DFT results

Crystal, System, Functional, Remark, Result
"silanol-terminated SiO2(101) in the α-cristobalite structure, αOH = 4.9 OH/nm² (single silanols only)", "reaction O-Hf(MeCp)2(OMe)* + H2O + H2O → O-Hf(MeCp)2(OH)* + MeOH + H2O (co-reactant's ligand exchange; following O-H* + Hf(MeCp)2Me(OMe) → O-Hf(MeCp)2(OMe)* + CH4; the grafted Hf is bonded to one O of the surface), cell cross-section 1.63 nm² parallel to the surface", rev-vdW-DF2//r2SCAN+rVV10, r2SCAN+rVV10 missed its lab check on barriers; a higher saddle may lie on the way, "energy barrier measured from the adsorbed state 0.86 eV; ΔE‡ measured from the infinitely separated reactants -0.29 eV; reverse reaction barrier relative to the adsorbed product state 0.11 eV; energetic span δE, max(Ej − Ei) with state j after state i, desorption included 1.47 eV"
second saddle point along the reaction coordinate for Si–Ge cleavage by HF2⁻ in water (SiGe modeled as a Si(GeH3)(OH)2-GeH3 cluster), "3 further explicit waters, etchant at 1 mol/L, associative path; at this point: Si-Ge breaks", B3LYP-D4/C-PCM, -, d(Si–Ge) for the bond to the leaving group 3.036 Å; imaginary frequency (absolute value) 91 1/cm